Simulation summary

formula  space group  case  method  remark  result
tetragonal Co8Ni3Cu3  P4/mmm  -  DFT (r2SCAN)  -  ΔHf 0.0 eV/atom
Cs7K7As2Te4  P3m1  -  DFT-PBE  -  magnetization M 0.0 μB/atom
rhombohedral ScW2B6  R-3m  -  DFT-PBE  -  calculated density 9.73 g/cm^3; formation energy with respect to competing phases 9 meV per atom; crystal binding energy relative to isolated atoms 6.99 eV/atom; total density of states (TDOS) at EF 0.32 per eV per atom
NaFeF3  Pnma  -  DFT (r2SCAN)  -  magnetization M 0.0 μB/atom
Sb4TeSe2  R-3m  -  r²SCAN+D4  -  average volume per atom 30 Å³ per atom
Sr2Hf2Ta2O11  P21/m  -  hybrid DFT (HSE06)  -  computed energy band gap 5.0 eV
monoclinic PbCu2Cl6  P21  -  r²SCAN+rVV10  -  average volume per atom 24 Å³ per atom
tetragonal Be5(BF4)2F8  P-4  -  DFT (r2SCAN)  -  ΔHf -3.3 eV/atom
tetragonal Si3O4F4  I-42d  -  DFT (r2SCAN)  -  average volume per atom 16 Å³ per atom
hexagonal LiYSi  P-62m  spin-restricted  DFT (r2SCAN)  -  compression modulus 65 GPa
NpZn2  P6/mmm  -  DFT (r2SCAN)  -  magnetization M 0.0 μB/atom
CaIBr  I4/m  -  r²SCAN+rVV10  -  computed energy band gap 4.6 eV
trirutile Cr2WO6  -  -  r²SCAN+U  -  magnetization M 0.0 μB/atom
monoclinic Cr2ZrWO8  P2  -  DFT (r2SCAN)  -  ΔHf -2.7 eV/atom
Pt2InPb2  P63/mmc  -  DFT (r2SCAN)  -  ΔHf -0.4 eV/atom
monoclinic Eu4PBr5  C2/m  -  r²SCAN+rVV10  the magnetic order is undecided  maximum local magnetic moment 6.86 μ_B; magnetization 1.00 T; absolute value of the spin polarization at EF 100 %; E(lowest non-FM order) − E(FM) 2 meV per magnetic atom